First-principles data

We ran transition-state theory on ωB97M-V//r2SCAN+rVV10 on (1-ethyl-1,4-cyclohexadiene)(ethylbenzene)ruthenium adsorbed on a full inhibitor layer of acetic acid (bound by AcOH + OH* → C2H3O2* + H2O; 0.7 per nm²) on methyl-functionalized amorphous SiO2 (model of SiOCH) with 2.8 Si-CH3/nm² and 1.4 OH/nm² (1.45 nm² supercell) (remark: not checked against measurements; crowded by its periodic images; one patch of a glass that a learned potential made; the slab may have a lower form; with estimated vibrations) and found that its Arrhenius parameter Ea of molecular desorption at 250 °C is 0.79 eV, its log10[k_des,mol (s⁻¹)] at 150 °C is 9.7, its log10[k_des,mol (s⁻¹)] at 250 °C is 11.5 and its log10[k_des,mol (s⁻¹)] at 350 °C is 12.7.
When [Ga(C6H4O2)(H2O)4]⁺(aq) = [Ga(C6H4O2)(OH)(H2O)3](aq) + H⁺(aq) (ligand, in any protonation state: catecholate) is calculated with ωB97M-V/SMD//B3LYP-D4 with 12 explicit outer waters (remark: this method missed its lab check; the method's mean absolute error on like measurements is 1.6 log units), the −log₁₀ Ka (T = 25 °C) is 5.4 and the standard Gibbs free energy change for the reaction at 25 °C is 30.5 kJ mol⁻¹.
When La on Hf's site in HfO2 [Pca21] is calculated with HSE06 (remark: less sure for a partly filled d or f shell; the host's gap may be too narrow; not checked against measurements), the (0/-) acceptor level above the valence band is 0.75 eV and the (0/-) acceptor level below the conduction band is 5.33 eV.
When the Y + Y system (two neutral atoms in free space) (interaction energy as a fraction of the bare internuclear repulsion, lowest state identified) is calculated with scalar-relativistic r2SCAN (remark: not checked against measurements), the φ(r = 1.3 Å) is 0.00356, the φ(r = 1.4 Å) is 0.00255, the φ(r = 1.5 Å) is 0.00181, the φ(r = 1.6 Å) is 0.00127, the φ(r = 1.8 Å) is 0.000581 and the φ(r = 2 Å) is 0.000205.
We ran harmonic transition-state theory on rev-vdW-DF2 on the reaction BHOC(CH3)(CHC(CH3)(O))* → acac* + BH* on Ni(111) (acac: acetylacetonate) (remark: this method missed its lab check on barriers) and found that its log10(k1/s⁻¹), forward step, T = 200 °C is 0.8, its log10(k1/s⁻¹), forward step, T = 300 °C is 3.0, its log10(k1/s⁻¹), forward step, T = 400 °C is 4.6 and its base-10 logarithm of the per-site reverse rate constant in s⁻¹ at 300 °C and unit coverages is 7.9.
When an ordered monolayer of the thiol C11H24OS (R-SH → RS* + ½ H2, R = 11-hydroxyundecyl) on bare W(110) substrate (molecules packed at 4.72 per nm², 1 to a cell) is calculated with r2SCAN+rVV10 on rev-vdW-DF2 geometries (remark: not checked against measurements), the reaction energy per molecule relative to the uncoated surface and gas-phase molecules (negative = favorable) is -3.51 eV and the work function Φ of the uncoated substrate is 5.02 eV.
When the reaction Al* + 3 F* + Hhfac(g) → Al vacancy + AlF2(hfac)(g) + HF(g) at a top Al atom (originally bonded to 5 F) on fivefold-coordinated site on the α-AlF3 (01-12) surface (1.92 nm² surface cell) is calculated with rev-vdW-DF2//r2SCAN+rVV10 (remark: r2SCAN+rVV10 missed its lab check on which materials etch), the overall reaction energy, normalized per atom removed is 3.95 eV.
When Hg3Sr [P63/mmc, hexagonal] (r2SCAN lattice parameters and atomic positions) is calculated with r2SCAN + spin-orbit coupling, the average Fermi velocity is 6.60 ×10⁵ m/s.
We ran LC-ωPBE-D3(BJ)/SMD//B3LYP-D4 with no outer waters on the aqueous conversion of [Cu(C4H4O4)(H2O)5] (octahedral, doublet, ligand bound by 1 carboxyl O) to [Cu(C4H4O4)(H2O)2] (square planar, doublet, ligand bound by 2 carboxyl O) (balanced by liquid water; ligand, in any protonation state: succinate) (remark: not checked against measurements) and found that its change in standard Gibbs free energy at 25 °C is -19.5 kJ mol⁻¹.
When a Sb-for-Ga substitution (Sb_Ga) in ZnGaInO4 [P2/m, monoclinic] (Ga and Zn ordered in rows, charge +2, atom: Zn with 5 O at 1.93 to 2.46 Å, 3.3 Å from the defect) is calculated with PBEsol ΔSCF on r2SCAN geometries (remark: such values missed their lab check, which had only other elements), the Zn 2p core-level shift (CLS) referenced to the ideal bulk crystal is 0.95 eV.
When gaseous MnOBr2 (name: dibromooxomanganese) is calculated with ωB97M-V//ωB97X-D3(BJ) (remark: spin-contaminated), the weight of O-centered 2p orbitals in the relaxed anion's excess-electron orbital is 33 %, the weight of Mn-centered 3d orbitals in the relaxed anion's excess-electron orbital is 33 %, the weight of Br-centered 4p orbitals in the relaxed anion's excess-electron orbital is 30 % and the r.m.s. radius of the attached electron's orbital in the geometry-optimised anion is 2.0 angstrom.
We ran ωB97M-V//ωB97X-D3(BJ) on anion dissociation (RuOBr3⁻ → RuBr3⁻ + O, gas phase) (remark: not checked against measurements; unsure, as CCSD(T) disagrees) and found that its dissociation energy at 0 K is 4.10 eV.